HSE06-D3(BJ)//r2SCAN+rVV10 predicts that MoCl5 adsorbed on a full inhibitor layer of (dimethylamino)trimethylsilane (bound by SiMe3(NMe2) + F* → C2H6N* + SiC3H9F; 2.5 per nm²), less one molecule per cell, on HfO2 (amorphous, 6.7 surface F per nm²) (1.19 nm² periodic slab model) (remark: not checked against measurements; one patch of a glass that a learned potential made; the slab has a lower form) has a molecular adsorption energy (negative if bound) of -1.97 eV.
r2SCAN+rVV10 predicts that the reaction [C6H5N]H* + AlMe2(OiPr) → [C6H5N]AlMe(OiPr)* + CH4 (AlMe2(OiPr) = isopropoxodimethylaluminium) at a full inhibitor layer of aniline (bound by aniline → C6H6N* + ½ H2; 2.7 per nm²) on clean (110) facet of W (1.48 nm² periodic slab model) has a reacting H-C distance at the transition state of 1.46 Å, a reacting Al-N distance at the transition state of 1.90 Å, a reacting N-H distance at the transition state of 1.36 Å and a reacting Al-C distance at the transition state of 2.17 Å.
transition-state theory on r2SCAN+rVV10 gives the reaction [C4H12NSi]* + Hf(NMe2)4 → NMe2* + [C4H12NSi]Hf(NMe2)3* (Hf(NMe2)4 = tetrakis(dimethylamido)hafnium) at a full inhibitor layer of (dimethylamino)trimethylsilane (bound by SiMe3(NMe2) → SiC4H12N* + CH3*; 1.1 per nm²) on bare W-terminated (0001) WC (A = 0.88 nm², P = 10 Pa) (remark: not checked against measurements; from a constrained structure, not a true saddle; with estimated vibrations) a log10 of the prefactor of the reaction from the adsorbed state in s⁻¹ (250 °C) of 8.3 and a log10 of the rate constant of the reaction from the adsorbed state in s⁻¹ (250 °C) of -22.9.
transition-state theory on HSE06-D3(BJ)//r2SCAN+rVV10 gives the reaction O-H* + Cu(dmap)2 → O-Cu(dmap)* + Hdmap (Cu(dmap)2 = bis(1-dimethylamino-2-propoxo)copper) at a full inhibitor layer of (dimethylamino)trimethylsilane (bound by SiMe3(NMe2) + H* → SiC3H9* + C2H7N; 0.7 per nm²) on methyl-functionalized amorphous SiO2 (model of SiOCH) with 2.8 Si-CH3/nm² and 1.4 OH/nm² (A = 1.45 nm², P = 10 Pa) (remark: not checked against measurements; one patch of a glass that a learned potential made; the slab may have a lower form; with estimated vibrations) a Arrhenius activation energy of the reaction from the adsorbed state (250 °C) of 0.59 eV, a log10 of the rate constant of the reaction from the adsorbed state in s⁻¹ (250 °C) of 6.7, a log10 of the reverse rate constant in s⁻¹ (250 °C) of 10.5, a Arrhenius activation energy of desorption of the gaseous product (250 °C) of 0.96 eV, a log10 of the rate constant of desorption of the gaseous product in s⁻¹ (250 °C) of 10.1 and a log10 of the reaction probability per collision (250 °C) of -4.6.
HSE06-D3(BJ)//r2SCAN+rVV10 gives the reaction Ru(EtCp)* + H2 → RuH(EtCp)* + H* (with that H on an atom that held the fragment) on amorphous MoO3 with 4.1 OH per nm² (a model of molybdenum's native oxide), carrying the product of O-H* + Ru(EtCp)2 → O-Ru(EtCp)* + EtCpH (1.46 nm² cell) (remark: not checked against measurements; one patch of a glass that a learned potential made; the reference surface relaxed to a lower form) a reaction energy (from the separated reactants to the adsorbed products) of -0.67 eV.
r2SCAN+rVV10 predicts that (1-ethyl-1,4-cyclohexadiene)(ethylbenzene)ruthenium adsorbed on a full inhibitor layer of acetic acid (bound by AcOH → C2H3O2* + ½ H2; 6.7 per nm²) on clean (111) facet of Cu (1.48 nm² periodic slab model) has a shortest distance from the molecule's H to an inhibitor's H of 2.30 Å, a height of the precursor's Ru above the undisturbed layer's top heavy atom of 4.2 Å and a net Bader charge of the adsorbed molecule of 0.00 e.
optB88-vdW//r2SCAN+rVV10 predicts that the reaction Hf(NMe2)4 → Hf(NMe2)3* + NMe2* (Hf(NMe2)4 = tetrakis(dimethylamido)hafnium) on distorted cubic TaN(100), bare (1.54 nm² periodic slab model) (remark: r2SCAN+rVV10 missed its lab check on barriers; a structure isn't fully relaxed; its electronic state is in doubt; the ideal slab's distortion is peculiar to this cell) has a transition-state energy (relative to the separated reactants) of -2.84 eV.
transition-state theory on ωB97M-V//r2SCAN+rVV10 predicts that the reaction [C6H5N]H* + Ru(EtCp)2 → [C6H5N]Ru(EtCp)* + EtCpH (Ru(EtCp)2 = bis(ethylcyclopentadienyl)ruthenium) at a full inhibitor layer of aniline (bound by aniline → C6H6N* + H*; 2.7 per nm²), less one molecule per cell, on bare a-Al2O3 (A = 1.11 nm², P = 10 Pa) (remark: not checked against measurements; crowded by its periodic images; one patch of a glass that a learned potential made; with estimated vibrations) has a Arrhenius activation energy of the reaction from the adsorbed state (250 °C) of 4.19 eV and a log10 of the rate constant of the reaction from the adsorbed state in s⁻¹ (250 °C) of -26.7.
rev-vdW-DF2//r2SCAN+rVV10 predicts that the reaction Hf(NMe2)4 → C8H23HfN4* + H* (by C-H scission; Hf(NMe2)4 = tetrakis(dimethylamido)hafnium) at a full inhibitor layer of butanethiol (bound by BuSH → C4H9S* + H*; 3.6 per nm²) on bare Si-Co-Si-terminated CoSi2(111) surface (1.10 nm² periodic slab model) (remark: not checked against measurements; from a constrained structure, not a true saddle) has a transition-state energy (relative to the separated reactants) of 1.38 eV, an activation barrier (from the adsorbed state) of 2.12 eV and a shift of the transition-state energy by the inhibitor (inhibited less uninhibited surface, each at its best site) of 3.30 eV.
transition-state theory on rev-vdW-DF2//r2SCAN+rVV10 gives tetrakis(dimethylamido)hafnium adsorbed on a full inhibitor layer of 1,3-diisopropylimidazol-2-ylidene (bound by IiPr → C9H15N2* + ½ H2; 1.9 per nm²), less one molecule per cell, on clean (0001) facet of Ru (1.57 nm² periodic slab model) (remark: not checked against measurements; it binds more strongly between the inhibitors; rates may be too high at low temperature; with estimated vibrations) a Arrhenius activation energy of molecular desorption (250 °C) of 0.86 eV, a log10 of the rate constant of molecular desorption in s⁻¹ (150 °C) of 8.9, a log10 of the rate constant of molecular desorption in s⁻¹ (250 °C) of 10.9 and a log10 of the rate constant of molecular desorption in s⁻¹ (350 °C) of 12.2.
transition-state theory on r2SCAN+rVV10 gives bis(N,N'-diisopropylacetamidinato)manganese adsorbed on a full inhibitor layer of aniline (bound by aniline → C6H6N* + ½ H2; 4.5 per nm²), less one molecule per cell, on clean (100) surface of TiN (A = 1.78 nm², P = 10 Pa) (remark: not checked against measurements; with estimated vibrations) a log10 of the equilibrium fractional coverage by the intact molecule, ignoring reactions (250 °C) of -8.9.
transition-state theory on optB88-vdW//r2SCAN+rVV10 predicts that the reaction O-H* + Ru(tmm)(CO)3 → O-Ru(CO)3(tmm·H)* (Ru(tmm)(CO)3 = tricarbonyl(trimethylenemethane)ruthenium) on GaN(0001), with OH on three in four of the top Ga atoms and H2O on the rest (1.05 nm² cell, gas at 10 Pa) (remark: r2SCAN+rVV10 missed its lab check on sticking probabilities; includes a surface proton's move; other bonds change too; the polar slab has an unscreened field; the product can fall back, so it assumes a further step that takes 1 s; the slab has a lower form; with estimated vibrations) has a log10 of the net rate per site in s⁻¹, ignoring competing reactions (150 °C) of -13.2, a log10 of the net rate per site in s⁻¹, ignoring competing reactions (250 °C) of -13.3, a log10 of the net rate per site in s⁻¹, ignoring competing reactions (350 °C) of -13.5 and a log10 of the net rate per site in s⁻¹, ignoring competing reactions (450 °C) of -13.5.
transition-state theory on r2SCAN+rVV10 gives HfCl4 adsorbed on a full inhibitor layer of butylphosphonic acid (bound by BuPO3H2 → PC4H10O3* + ½ H2; 5.4 per nm²), less one molecule per cell, on bare Co(0001) (1.47 nm² cell, gas at 10 Pa) (remark: not checked against measurements; with estimated vibrations) a log10 of the equilibrium fractional coverage by the intact molecule, ignoring reactions (250 °C) of -9.1.
transition-state theory on r2SCAN+rVV10 predicts that the reaction Ta(NtBu)(NMe2)3 → Ta(NtBu)(NMe2)2* + NMe2* (Ta(NtBu)(NMe2)3 = (tert-butylimido)tris(dimethylamido)tantalum) at a full inhibitor layer of butanethiol (bound by BuSH → C4H9S* + ½ H2; 5.9 per nm²), less one molecule per cell, on clean (110) facet of Mo (A = 1.54 nm², P = 10 Pa) (remark: not checked against measurements; from a constrained structure, not a true saddle; its electronic state is in doubt; the inhibitors move aside, over an unknown barrier; with estimated vibrations) has a log10 of the prefactor of the reaction from the adsorbed state in s⁻¹ (250 °C) of 9.7 and a log10 of the rate constant of the reaction from the adsorbed state in s⁻¹ (250 °C) of -47.9.
transition-state theory on ωB97M-V//r2SCAN+rVV10 predicts that the reaction O-[C3H9Si]* + Ru(EtCp)2 → O-Ru(EtCp)* + [C3H9Si]EtCp (Ru(EtCp)2 = bis(ethylcyclopentadienyl)ruthenium) at a full inhibitor layer of (dimethylamino)trimethylsilane (bound by SiMe3(NMe2) + H* → SiC3H9* + C2H7N; 2.5 per nm²), less one molecule per cell, on amorphous Si2N2O with 1.7 NH2, 3.4 OH and 3.4 NH per nm² (1.18 nm² cell, gas at 10 Pa) (remark: not checked against measurements; a higher saddle may lie on the way; from a constrained structure, not a true saddle; its edge-sharing tetrahedra may be unusually reactive; one patch of a glass that a learned potential made; the slab has a lower form; with estimated vibrations) has a log10 of the rate constant of the reaction from the adsorbed state in s⁻¹ (250 °C) of -28.7.
transition-state theory on optB88-vdW//r2SCAN+rVV10 gives the reaction O-[C4H12NSi]* + Hf(NMe2)4 → O-Hf(NMe2)3* + [C4H12NSi]NMe2 (Hf(NMe2)4 = tetrakis(dimethylamido)hafnium) at a full inhibitor layer of bis(dimethylamino)dimethylsilane (bound by SiMe2(NMe2)2 + H* → SiC4H12N* + C2H7N; 2.8 per nm²) on w-CoO(0001) with a bridging OH density of 5.7 × 10¹⁴ cm⁻² (Co native oxide model) (A = 1.40 nm², P = 10 Pa) (remark: not checked against measurements; from a constrained structure, not a true saddle; other bonds change too; this method nearly closes the oxide's gap; with estimated vibrations) a log10 of the rate constant of the reaction from the adsorbed state in s⁻¹ (250 °C) of -35.1 and a log10 of the reaction probability per collision (250 °C) of -47.1.
r2SCAN+rVV10 gives the reaction Ru(C5H5)Et(CO)* + H2 → RuH(C5H5)(CO)* + C2H6 on AlN(0001), with NH2 on three in four of the top Al atoms and NH3 on the rest, carrying the product of RuCpEt(CO)2 → Ru(C5H5)Et(CO)* + CO (1.00 nm² periodic slab model) (remark: not checked against measurements; other bonds change too; the gaseous product is hardly bound there; the polar slab has an unscreened field; the precursor's own reaction is doubtful) a reaction energy (from the separated reactants to the adsorbed products) of -0.57 eV.
transition-state theory on ωB97M-V//r2SCAN+rVV10 gives H2O adsorbed on a full inhibitor layer of trimethoxy(propyl)silane (bound by Si(nPr)(OMe)3 + H* → SiC5H13O2* + CH4O; 2.0 per nm²) on amorphous WO3 with 4.1 OH per nm² (a model of tungsten's native oxide) (1.46 nm² cell, gas at 10 Pa) (remark: r2SCAN+rVV10 missed its lab check on layers' densities and losses; one patch of a glass that a learned potential made) a log10 of the equilibrium fractional coverage by the intact molecule, ignoring reactions (250 °C) of -8.2.
transition-state theory on optB88-vdW//r2SCAN+rVV10 gives the reaction APTES → SiC9H23NO3* (in which the surface's N-Si bond parts; APTES = (3-aminopropyl)triethoxysilane) on amorphous Si3N4 with 4.3 NH2 and 4.3 NH per nm² (1.16 nm² cell, gas at 10 Pa) (remark: r2SCAN+rVV10 missed its lab check on sticking probabilities; crowded by its periodic images; its edge-sharing tetrahedra may be unusually reactive; one patch of a glass that a learned potential made; other bonds change too; the product can fall back, so it assumes a further step that takes 1 s; the slab has a lower form) a log10 of the net rate per site in s⁻¹, ignoring competing reactions (450 °C) of -4.7.
r2SCAN+rVV10 predicts that the reaction [C2H3O2]* + MoO2Cl2 → Cl* + [C2H3O2]MoO2Cl* at a full inhibitor layer of acetic acid (bound by AcOH → C2H3O2* + ½ H2; 7.2 per nm²) on clean (111) facet of Pt (1.67 nm² periodic slab model) (remark: not checked against measurements; a product has no bond to the surface, and might desorb) has a reaction energy (from the separated reactants to the adsorbed products) of -0.41 eV.
r2SCAN+rVV10 predicts that the reaction O-H* + Hf(MeCp)2Me(OMe) → O-Hf(MeCp)2(OMe)* + CH4 (Hf(MeCp)2Me(OMe) = methoxo(methyl)bis(methylcyclopentadienyl)hafnium) on non-crystalline InGaZnO4 with 6.9 surface OH groups per square nanometer (1.16 nm² periodic slab model) (remark: one patch of a glass that a learned potential made; the slab has a lower form) has a length of the new Hf-O bond in the product of 1.98 Å.
r2SCAN+rVV10 predicts that the reaction Ru(tmm)(CO)3 → C7H5O3Ru* + H* (by C-H scission; Ru(tmm)(CO)3 = tricarbonyl(trimethylenemethane)ruthenium) at a full inhibitor layer of (dimethylamino)trimethylsilane (bound by SiMe3(NMe2) → SiC5H14N* + ½ H2; 1.9 per nm²), less one molecule per cell, on clean (111) facet of Ir (1.59 nm² periodic slab model) (remark: other bonds change too) has a Bader charge of the reacting Ir atom at the transition state of 0.04 e, a Bader charge of the reacting C atom at the transition state of -0.23 e and a Bader charge of the reacting H atom at the transition state of 0.01 e.
RPBE//r2SCAN+rVV10 predicts that the reaction Mo(NtBu)2(NMe2)2 → C12H29MoN4* + H* (by C-H scission; Mo(NtBu)2(NMe2)2 = bis(tert-butylimido)bis(dimethylamido)molybdenum) on disordered RuO2/Ru(0001) with 3.8 OH nm⁻², a stand-in for ruthenium's native oxide (1.57 nm² periodic slab model) (remark: not checked against measurements; its electronic state is in doubt; one patch of a glass that a learned potential made) has a reaction energy (from the separated reactants to the adsorbed products, with the surface annealed) of 1.15 eV.
r2SCAN+rVV10 predicts that MoF6 adsorbed on clean (111) facet of Rh (0.99 nm² periodic slab model) (remark: r2SCAN+rVV10's magnetism here may be an artefact) has a molecular adsorption energy (negative if bound) of -1.58 eV.
ωB97M-V//r2SCAN+rVV10 gives the reaction Ge-H* + Hf(NMe2)4 → Ge-NMe2* + HfH(NMe2)3 (Hf(NMe2)4 = tetrakis(dimethylamido)hafnium) on Ge(100)-(2×1), with one H on each dimer atom (1.28 nm² cell) (remark: r2SCAN+rVV10 missed its lab check on barriers; a lower path may exist) an activation barrier (from the adsorbed state) of 0.96 eV and a transition-state energy (relative to the separated reactants) of 0.16 eV.
r2SCAN+rVV10 predicts that the reaction butanal → butanal* (bound by its C and its O, with one of the surface's OH pulled off it and onto the C) on Cu2O(100) with a bridging OH density of 5.6 nm⁻², as a model of the native oxide on Cu (1.43 nm² periodic slab model) (remark: this method missed its lab check on barriers) has an activation barrier (from the adsorbed state) of 0.78 eV and a transition-state energy (relative to the separated reactants) of 0.03 eV.
transition-state theory on rev-vdW-DF2//r2SCAN+rVV10 gives the reaction O-H* + Hf(NEtMe)4 → O-Hf(NEtMe)3* + HNEtMe (Hf(NEtMe)4 = tetrakis(ethylmethylamido)hafnium) on hydroxylated wurtzite ZnO(0001), with 5.6 bridging OH per nm² (1.08 nm² cell, gas at 10 Pa) (remark: not checked against measurements; other bonds change too; the polar slab has an unscreened field; with estimated vibrations) a Arrhenius activation energy of desorption of the gaseous product (250 °C) of 0.36 eV and a log10 of the rate constant of desorption of the gaseous product in s⁻¹ (250 °C) of 12.5.